We ran PBE+D4 on a (11-20)-oriented In2PAs surface (R3m) (4.3-Å-thick slab) and found that its ionization energy is 5.22 eV. When the (10-11) surface of Sc2O3 (R-3c) (4.4 Å film) is calculated with DFT (PBEsol), the ionization energy is 5.00 eV. When a (11-20)-oriented K2ClBr surface (R-3m) (6.8-Å-thick slab) is calculated with DFT (PBE), the ionization energy is 5.46 eV. We ran r2SCAN meta-GGA on a (110)-oriented zincblende CdO surface (10.8-Å-thick slab) and found that its ionization energy is 5.92 eV. When a (001)-oriented Ge4Si surface (C2/m) (d_slab = 16.5 Å, hydrogen termination) is calculated with HSE06@PBE, the ionization energy is 4.90 eV. When the (110) surface of CsCl-type CsI (Pm-3m) (16.5 Å film) is calculated with HSE06@PBE, the ionization energy is 5.61 eV. As measured, CsI (Pm-3m) has an ionisation energy of 6.4 eV (photoemission threshold). When a 2D sheet of BiSbS2I2 (Pmc21) (1L) is calculated with HSE06 hybrid DFT, the ionization energy is 6.76 eV. When a sheet of brucite MgH2O2 (P-3m1) (2 layers) is calculated with optB86b-vdW, the ionization energy is 4.61 eV.